formula; symmetry; system; theory; remark; result
Si; Fd-3m; Ru substituting for Si at the 90° Shockley partial, Burgers vector 1/6⟨112⟩, line along ⟨110⟩, glide plane (111), core structure: glide set, with the double-period reconstruction, one defect per 15.4 Å of line; dielectric-dependent r2SCAN hybrid on r2SCAN geometries; the same calculation in r2SCAN missed its lab check; Eb to the dislocation (Eb > 0 attractive), EF at midgap, q_core = -1, q_bulk = 0 0.30 eV
InP; F-43m; substitutional As on the P site at the P-core 90° Shockley partial, Burgers vector 1/6⟨112⟩, line along ⟨110⟩, glide plane (111), core structure: glide set, with the double-period reconstruction, one defect per 16.7 Å of line; r2SCAN; this method missed its lab check in Si; "dislocation binding energy for a Fermi level 0.49 eV above the valence band maximum, positive if attractive 0.10 eV; dislocation binding energy for a Fermi level 1.03 eV above the valence band maximum, positive if attractive 0.10 eV"
GaAs; F-43m; Zn interstitial at the perfect screw (0°) dislocation, Burgers vector 1/2⟨110⟩, line along ⟨110⟩, core structure: glide set, reconstructed with a double period, one defect per 16.0 Å of line; HSE06 on r2SCAN geometries; the same calculation in r2SCAN missed its lab check in Si; "dislocation binding energy for a Fermi level 0.17 eV above the valence band maximum, positive if attractive 1.14 eV; dislocation binding energy for a Fermi level 1.16 eV above the valence band maximum, positive if attractive 2.37 eV"
GaSb; F-43m; O interstitial at the Ga-core 30° Shockley partial dislocation, Burgers vector 1/6⟨112⟩, line along ⟨110⟩, glide plane (111), core structure: glide set, with its core atoms paired along the line, one defect per 17.3 Å of line; r2SCAN; this method missed its lab check in Si; "dislocation binding energy for a Fermi level 0.09 eV above the valence band maximum, positive if attractive 1.06 eV; dislocation binding energy for a Fermi level 0.36 eV above the valence band maximum, positive if attractive 1.06 eV"